With DFT-r2SCAN, we obtain for NdAl3(BO3)4 (space group C2/c) a specific isochoric heat capacity cv at T = 298 K of 0.634 J/g·K. With r2SCAN+U, we obtain for λ-manganese dioxide a specific isochoric heat capacity cv at T = 298 K of 0.585 J/g·K.